According to MACE-MPA-0 (machine-learned potential), Ge substituting for Si (4-fold site) in Zr2NiSi2 (C2/m) (1 in 12) has a ΔE_sub of 0.44 eV.
According to r2SCAN-L, a S-for-Se substitution in InPd₅Se (P4/mmm, No. 123) (1 out of 4) (remark: doubtful: it includes the strain energy of another functional's geometry) has a ΔE_sub of -0.06 eV.
At the hybrid DFT (HSE06) level, I substituting for Se (next to 4 Cd) in Cd3Hg3S4Se2 (P3m1) (1 in 6) (remark: doubtful: it includes the strain energy of another functional's geometry) shows a ΔE_sub of 0.96 eV.
At the hybrid DFT (HSE06) level, Sn substituting for Ge in TiNi3Ge2 (P63/mmc) (1 in 12) (remark: doubtful: it includes the strain energy of another functional's geometry) shows a ΔE_sub of 0.63 eV.
At the DFT (r2SCAN) level, a Ni-for-Pd substitution (site 2 of 4) in Pd₉WZn₂ (P4/mmm, No. 123) (1 out of 36) shows a ΔE_sub of 0.38 eV.
At the DFT (r2SCAN) level, Sb substituting for Bi in Nb3Bi (Pm-3n) (1 in 8) shows a ΔE_sub of -1.28 eV.
According to DFT (r2SCAN), a Rh-for-Re substitution in ReSTe (F4̄3m, No. 216) (1 out of 16) has a ΔE_sub of 0.80 eV.
According to vdW-DF2, a Zn-for-Rh substitution in AuPt₉Rh₂ (P4/mmm, No. 123) (1 out of 4) has a ΔE_sub of -1.21 eV.
According to PET-OMat-S (machine-learned potential), Sn substituting for Ag in L12 Pt3Ag (Pm-3m) (1 in 8) has a ΔE_sub of -1.51 eV.
At the DFT (PBEsol) level, an Ag-for-Mg substitution in Cd₂HgMgS₄ (Pm, No. 6) (1 out of 4) shows a ΔE_sub of 3.56 eV.
According to DFT (r2SCAN), a Pb-for-Sn substitution in NiPd₉Sn₂ (P4/mmm, No. 123) (1 out of 4) (remark: doubtful: it includes the strain energy of another functional's geometry) has a ΔE_sub of 0.58 eV.
At the hybrid DFT (HSE06) level, a Nb-for-Ti substitution in Pt₂Si₄TiW (P4/mmm, No. 123) (1 out of 4) shows a ΔE_sub of 0.22 eV.
According to r2SCAN+SOC, a C-for-N substitution (site 2 of 5) in Hf₃N₅TiZr (R3m, No. 160) (1 out of 20) (remark: doubtful: it includes the strain energy of another functional's geometry) has a ΔE_sub of 1.17 eV.
According to BEEF-vdW, a Cd-for-Co substitution in B2 CoSi (1 out of 16) (remark: doubtful: it includes the strain energy of another functional's geometry) has a ΔE_sub of 4.86 eV.
At the hybrid DFT (HSE06) level, V substituting for W in W2C (Pbcn) (1 in 16) shows a ΔE_sub of -1.22 eV.
At the PET-OMat-S (machine-learned potential) level, Ni substituting for Rh in HfRh2Ga (I4/mmm) (1 in 16) shows a ΔE_sub of 0.98 eV.
According to r2SCAN+SOC, In substituting for Mg in CaMgP (I4/mmm) (1 in 10) (remark: doubtful: it includes the strain energy of another functional's geometry) has a ΔE_sub of 0.70 eV.
According to PET-OMat-S+D3(BJ) (machine-learned potential), a Zn-for-Ag substitution in AgC₂N₂H₄S (P1̄, No. 2) (1 out of 6) has a ΔE_sub of -0.78 eV.
According to hybrid DFT (HSE06), a Se-for-P substitution (next to 2 Al and 2 Ga) in Al₃GaP₂Sb₂ (Cm, No. 8) (1 out of 12) (remark: doubtful: it includes the strain energy of another functional's geometry) has a ΔE_sub of 0.57 eV.
At the hybrid DFT (HSE06) level, Cu substituting for Cd (site 1 of 2) in Mg5Cd3S8 (P-4) (1 in 6) (remark: doubtful: it includes the strain energy of another functional's geometry) shows a ΔE_sub of 2.14 eV.
At the SevenNet-0 (machine-learned potential) level, Lu substituting for Sc in Sc2IrNi3 (R-3m) (1 in 8) shows a ΔE_sub of 0.07 eV.
According to WC, Zn substituting for Al in In2AlBP4 (Amm2) (1 in 4) (remark: doubtful: it includes the strain energy of another functional's geometry) has a ΔE_sub of 1.12 eV.
At the r2SCAN+rVV10 level, a Se-for-Al substitution in AlO₃Y perovskite (1 out of 8) (remark: doubtful: it includes the strain energy of another functional's geometry) shows a ΔE_sub of 11.15 eV.
At the rSCAN level, Zn substituting for Ni in Ni4CuIn (F-43m) (1 in 16) (remark: not the ground state; doubtful: it includes the strain energy of another functional's geometry) shows a ΔE_sub of -0.18 eV.
According to PET-OMat-S (machine-learned potential), Lu substituting for La (next to 4 Ag and 8 Si) in La2AgSi3 (Fmmm) (1 in 8) has a ΔE_sub of 0.70 eV.
According to BEEF-vdW, Rh substituting for Ni in Rb3NiO2 (P42/mnm) (1 in 4) (remark: doubtful: it includes the strain energy of another functional's geometry) has a ΔE_sub of 0.43 eV.
At the vdW-DF2 level, a Pt-for-Si substitution in Fe₃Si (Fm3̄m, No. 225) (1 out of 8) shows a ΔE_sub of 1.07 eV.
According to hybrid DFT (HSE06), a Sb-for-P substitution in wurtzite BP (P6₃mc, No. 186) (1 out of 36) has a ΔE_sub of 2.62 eV.
At the MACE-MPA-0 (machine-learned potential) level, Sb substituting for Ge in TiIrGe (P-62c) (1 in 12) shows a ΔE_sub of 0.47 eV.
At the DFT (PBEsol) level, a P-for-As substitution in AsInS₄ (I4̄, No. 82) (1 out of 5) shows a ΔE_sub of -1.13 eV.
According to SevenNet-l3i5+D3(BJ) (machine-learned potential), a Pb-for-Al substitution in AlK₃O₃ (C2/m, No. 12) (1 out of 4) has a ΔE_sub of 5.94 eV.
At the DFT-LDA level, In substituting for Zn (site 1 of 2) in CrZn6 (I4/mmm) (1 in 24) (remark: doubtful: it includes the strain energy of another functional's geometry) shows a ΔE_sub of 0.00 eV.